Computed values

Crystal  System  Theory  Remark  Adsorbate-induced VL shift vs. the surface before adsorption [eV]
non-crystalline SiO$_{2}$ carrying 4.1 OH per nm² of surface  reacted AlHMe2 (split into C2H6Al (on O) and H (on Si)), adsorbed at an areal density of 0.69/nm²  r2SCAN on r2SCAN+rVV10 geometries  one small patch, and a learned potential made the glass; the surface is metastable, as it has a lower form; other products may be lower  -0.12